Simulation summary

With r2SCAN+rVV10, we obtain for the (10-10) surface of KRhSe2 (space group P-3m1) (9.9 Å film) a CBM depth below vacuum of 3.80 eV.
With PBEsol+D3(BJ), we obtain for the As1 F5 O1 Rb2 (100) surface (space group I4mm) (11.8 Å slab) a CBM depth below vacuum of 2.44 eV.
Calculations on the (11-20) surface of HgZn2S2Se (space group R3m) (7.9 Å film) with vdW-DF3-opt1 yield a CBM depth below vacuum of 4.48 eV.
With r2SCAN+rVV10, we obtain for the (100) surface of BaCaSi (space group Pnma) (16.9 Å film) a CBM depth below vacuum of 3.69 eV.